First-principles data

| Crystal | Space group | Functional | Remark | Energy relative to the composition-weighted average of Ba2ZnNAs and Ba2ZnPAs in their P21/m forms [meV/atom] |
|---|---|---|---|---|
| Ba4Zn2PNAs2 | No. 6 | r2SCANh | doubtful: it includes the strain energy of another functional's geometry | 17.18 |